Calculated properties

ordered Hf₀.₅Zr₀.₅S₂(010) (P2₁/m), 3.8-Å-thick slab; HSE06; computed energy gap: 2.74 eV
TiMoSi2 (Pmn21); SevenNet-l3i5 (machine-learned potential); bulk modulus B_0: 170 GPa
CdGeN₂ (P3m1); PET-OMAD-S (machine-learned potential); mean atomic volume: 13.4 Å³/atom
BN (P6̄m2), two-dimensional structure, 3 ML; r²SCAN; electron affinity: 1.00 eV; vs measured: BN (cubic, F-43m): electron affinity -0.3 eV
MgZnSe2 (R3m), (11-20) surface, 12.2 Å film; PBEsol+D3(BJ); ionization energy: 5.93 eV
CuPt-ordered In₀.₅Al₀.₅P(112̄0), 4.0-Å-thick slab; HSE06@PBE; computed energy gap: 2.74 eV; vs measured: In0.5Al0.5P (alloy, F-43m): smallest direct gap 2.61 eV (film, 6e+17 carriers per cm³, p-type cladding layer in laser structure, photoreflectance)
ordered Sn₀.₂₅Si₀.₂₅Ge₀.₅ (P3m1), Ge(Sn)⁰ (next to 4 Ge), 32 atoms per supercell; GGA-PBE; average outward movement of the atoms coordinating the defect site: -0.118 Å; max. displacement of host atoms: 0.136 Å
ordered Mg₀.₅Cd₀.₅Te (P3m1), Bi(Te) (next to 3 Cd and 1 Mg), on 1 of 18 sublattice sites; r²SCAN; computed largest spacing between adjacent energy levels near the Fermi level: 1.287 eV; computed ε(lowest unoccupied) − ε(highest occupied): 0.000 eV
GeP (C2/m); PBE+D3 (remark: doubtful); electron effective mass m*: 0.24 m₀
ZrTa₂Si₆(001) (C222), 6.7-Å-thick slab; r²SCAN (remark: doubtful: it includes the strain energy of another functional's geometry); surface energy σ: 2.48 J/m^2
Hf₃NbS₈ (P2/m); PBE+D3(BJ); cell parameter a: 6.116 Å; unit cell dimension b: 3.520 Å; cell length c: 11.49 Å
Sb4S3Te3 (P1); LDA; computed energy gap: 0.30 eV